First-principles data

Calculations on electron-induced dipolar dissociation (DD) of an isolated Fe(C$_{6}$H$_{6}$) molecule into [C$_{6}$H$_{6}$]⁺ and Fe⁻ with PBE0-D3(BJ)//ωB97X-D3(BJ) (remark: not checked against measurements) yield a thermochemical onset at 0 K of 9.30 eV.
With PBE0-D3(BJ)//ωB97X-D3(BJ), we obtain for the gas-phase ion-pair formation e⁻ + ReOCl2 → ReCl2⁺ + O⁻ + e⁻ (remark: not checked against measurements) a thermochemical onset at 0 K of 13.73 eV.
Calculations on the gas-phase dissociative ionization e⁻ + isoprene → CH3C(CH2)CHCH + H⁺ + 2 e⁻ (parent molecule: 2-methyl-1,3-butadiene) with B2GP-PLYP-D3(BJ)//ωB97X-D3(BJ) (remark: this method's mean absolute error is over its lab check's limit) yield a thermochemical onset at 0 K of 18.25 eV.
With PBE0-D3(BJ)//ωB97X-D3(BJ), we obtain for the gas-phase dissociative ionization e⁻ + Fe(CO)4(CNMe) → Fe(CO)3(CNMe)⁺ + CO + 2 e⁻ (CNMe: methyl isocyanide) (remark: the double hybrid and the other functionals disagree; a ground state's spin is unsure) a thermochemical onset at 0 K of 8.00 eV.
With CCSD(T)//ωB97X-D3(BJ), we obtain for the gas-phase dissociative electron attachment e⁻ + SiH3(dmae) → SiH2(dmae)⁻ + H (dmae: 2-dimethylaminoethoxo) (remark: not checked against measurements) a thermochemical onset at 0 K of 2.67 eV.
Calculations on ion-pair production in the gas phase (e + CH$_{2}$=CF → CH$_{2}$C⁺ + F⁻ + e) (parent molecule: 1-fluorovinyl radical) with ωB97M-V//ωB97X-D3(BJ) (remark: not checked against measurements) yield a thermochemical onset at 0 K of 11.68 eV.
With CCSD(T)//ωB97X-D3(BJ), we obtain for the electron-impact fragmentation of GaCl(NH$_{3}$) gas into the cation Ga(NH$_{3}$)⁺ and the atomic anion Cl⁻ (remark: not checked against measurements) a thermochemical onset at 0 K of 6.21 eV.
With PBE0-D3(BJ)//ωB97X-D3(BJ), we obtain for the gas-phase dissociative electron attachment e⁻ + OsOCl4 → OsOCl3⁻ + Cl (remark: not checked against measurements) a thermochemical onset at 0 K of -0.81 eV.
With ωB97M-V//ωB97X-D3(BJ), we obtain for the gas-phase dissociative ionization e⁻ + Te(vinyl) → Te + C2H3⁺ + 2 e⁻ (remark: not checked against measurements) a thermochemical onset at 0 K of 11.11 eV.
Calculations on the gas-phase dissociative electron attachment e⁻ + Mo(NtBu)Me2 → Mo(NtBu)Me + CH3⁻ with ωB97M-V//ωB97X-D3(BJ) (remark: not checked against measurements) yield a thermochemical onset at 0 K of 2.61 eV.
Calculations on the gas-phase dissociative ionization e⁻ + Rh(hfac)(C2H4) → Rh(C2H4) + hfac⁺ (rearranged) + 2 e⁻ (hfac: hexafluoroacetylacetonato) with r2SCAN-D4//ωB97X-D3(BJ) (remark: not checked against measurements) yield a thermochemical onset at 0 K of 14.03 eV.
With ωB97M-V//ωB97X-D3(BJ), we obtain for the electron-impact fragmentation of SiOF$_{2}$ gas into the cation SiF$_{2}$⁺ and the atomic anion O⁻ (remark: not checked against measurements) a thermochemical onset at 0 K of 14.41 eV.
With r2SCAN-D4//ωB97X-D3(BJ), we obtain for the gas-phase dissociative electron attachment e⁻ + MoCl3(OMe) → MoCl3⁻ + OCH3 (remark: not checked against measurements) a thermochemical onset at 0 K of 1.01 eV.
With ωB97M-V//ωB97X-D3(BJ), we obtain for the gas-phase dissociative ionization e⁻ + Si(CF3)4 → Si(CF3)3 + CF3⁺ + 2 e⁻ (remark: not checked against measurements) a thermochemical onset at 0 K of 12.56 eV.
With ωB97M-V//ωB97X-D3(BJ), we obtain for the CH + Br⁻ channel of DEA to gaseous CHBr (remark: not checked against measurements; a ground state's spin is unsure) a thermochemical onset at 0 K of 0.08 eV.
Calculations on the gas-phase electron-impact dissociative ionization CaS + e⁻ → Ca⁺ + S + 2e⁻ with ωB97M-V//ωB97X-D3(BJ) (remark: not checked against measurements) yield a thermochemical onset at 0 K of 9.42 eV.
With r2SCAN-D4//ωB97X-D3(BJ), we obtain for the gas-phase dissociative ionization e⁻ + SiH(OMe)3 → SiH(OMe)2⁺ + OCH3 + 2 e⁻ (remark: not checked against measurements) a thermochemical onset at 0 K of 11.35 eV.
Calculations on the gas-phase electron-impact dissociative ionization e + GeH(SiH$_{3}$) → Ge(SiH$_{3}$)⁺ + H + 2e with PBE0-D3(BJ)//ωB97X-D3(BJ) (remark: not checked against measurements) yield a thermochemical onset at 0 K of 10.34 eV.
With PBE0-D3(BJ)//ωB97X-D3(BJ), we obtain for the gas-phase dissociative electron attachment e⁻ + InMe2(dmae) → InMe2⁻ + dmae (dmae: 2-dimethylaminoethoxo) (remark: not checked against measurements) a thermochemical onset at 0 K of 2.61 eV.
With r2SCAN-D4//ωB97X-D3(BJ), we obtain for the B(NH$_{2}$) + F⁻ channel of DEA to gaseous BF(NH$_{2}$) (remark: not checked against measurements) a thermochemical onset at 0 K of 2.65 eV.
With B2GP-PLYP-D3(BJ)//ωB97X-D3(BJ), we obtain for the gas-phase ion-pair formation e⁻ + HfCl3(StBu) → HfCl3⁻ + StBu⁺ (rearranged) + e⁻ (remark: not checked against measurements) a thermochemical onset at 0 K of 9.11 eV.
Calculations on the gas-phase dissociative ionization e⁻ + Ti(C5Me5)(OMe) → Ti(OMe) + C5Me5⁺ + 2 e⁻ with ωB97M-V//ωB97X-D3(BJ) (remark: not checked against measurements; a ground state's spin is unsure) yield a thermochemical onset at 0 K of 11.16 eV.
Calculations on the gas-phase dissociative electron attachment e⁻ + MgH(OEt) → Mg(OEt) + H⁻ with r2SCAN-D4//ωB97X-D3(BJ) (remark: not checked against measurements) yield a thermochemical onset at 0 K of 2.15 eV.
With PBE0-D3(BJ)//ωB97X-D3(BJ), we obtain for the gas-phase dissociative electron attachment e⁻ + BH(NH3) → BH⁻ + NH3 (remark: not checked against measurements; a ground state's spin is unsure) a thermochemical onset at 0 K of 0.47 eV.
With CCSD(T)//ωB97X-D3(BJ), we obtain for the gas-phase dissociative electron attachment e⁻ + InH3(C2H4) → InH2(C2H4)⁻ + H (remark: not checked against measurements) a thermochemical onset at 0 K of 1.85 eV.
With PBE0-D3(BJ)//ωB97X-D3(BJ), we obtain for the dissociative attachment of a free electron to CoCl$_{3}$ (gas phase, products CoCl$_{2}$⁻ and Cl) (remark: not checked against measurements) a thermochemical onset at 0 K of -0.48 eV.
With PBE0-D3(BJ)//ωB97X-D3(BJ), we obtain for the gas-phase dissociative electron attachment e⁻ + CF3CF2CH3 → CH3CF2CF2 + F⁻ (parent molecule: 1,1,1,2,2-pentafluoropropane) (remark: not checked against measurements) a thermochemical onset at 0 K of 2.00 eV.
Calculations on the gas-phase dissociative electron attachment e⁻ + HfF(NMe2)3 → Hf(NMe2)3 + F⁻ with r2SCAN-D4//ωB97X-D3(BJ) (remark: not checked against measurements) yield a thermochemical onset at 0 K of 3.76 eV.
With ωB97M-V//ωB97X-D3(BJ), we obtain for the gas-phase dissociative ionization e⁻ + AlMe2(NSi2H6) → AlMe2⁺ + NSi2H6 + 2 e⁻ (remark: not checked against measurements) a thermochemical onset at 0 K of 11.03 eV.
Calculations on the gas-phase ion-pair formation e⁻ + acac → CH3CCHC(O)CH3⁺ + O⁻ + e⁻ (parent molecule: the neutral radical of the acetylacetonato ligand) with PBE0-D3(BJ)//ωB97X-D3(BJ) (remark: not checked against measurements) yield a thermochemical onset at 0 K of 11.56 eV.
With CCSD(T)//ωB97X-D3(BJ), we obtain for the gas-phase ion-pair formation e⁻ + Si(nPr) → Si⁻ + nPr⁺ (rearranged) + e⁻ (remark: not checked against measurements) a thermochemical onset at 0 K of 8.69 eV.
Calculations on the gas-phase dissociative ionization e⁻ + AlF3(py) → AlF2(py)⁺ + F + 2 e⁻ (py: pyridine) with PBE0-D3(BJ)//ωB97X-D3(BJ) (remark: not checked against measurements) yield a thermochemical onset at 0 K of 12.53 eV.